{"compound": "SnGe₃Te₄", "space_group": "No. 221", "method": "r2SCAN+rVV10", "crystallographic density Dx [g/cm^3]": 6.36, "decomposition energy ΔEd (compound minus competing phases) [meV atom⁻¹]": 61, "cohesive energy of the solid [eV per atom]": 3.27, "DOS at EF [per eV per atom]": 0.03}
{"compound": "CaRu₂Ge₂", "space_group": "No. 139", "method": "r2SCAN", "formation energy from the elements [eV per atom]": -0.56}
{"compound": "Mg₂MnWO₆", "space_group": "No. 146", "method": "HSE06", "volume per atom [Å³/atom]": 10.9}
{"compound": "Ba₃Nb₂O₇", "space_group": "No. 139", "system": "(001) slab", "method": "r2SCAN", "work function Φ [eV]": 1.96}
{"compound": "PtTe₅", "space_group": "No. 164", "method": "r2SCAN", "magnetization M [μB/atom]": 0.00}
{"compound": "Co₄AlGe₃", "space_group": "No. 146", "system": "(112̄0) slab", "method": "r2SCAN", "surface energy per unit area [J/m2]": 1.59}
{"compound": "Ba₃In₂O₅Cl₂", "space_group": "No. 139", "method": "G0W0 with the Bethe-Salpeter equation (from r2SCAN)", "remark": "estimated for the indirect exciton, with the direct one at 3.93 eV", "calculated optical band gap (G0W0-BSE) [eV]": 3.08}
{"compound": "ZnIn₂SnP₄", "space_group": "No. 121", "method": "r2SCAN", "K0 [GPa]": 71}